First-principles data

Compound; Functional; VBM of Bi2Se3O10 relative to BaO2 [eV]
C2/c Bi2Se3O10(110) on I4/mmm BaO2(001); r2SCAN+rVV10 with HSE06 band edges; -1.39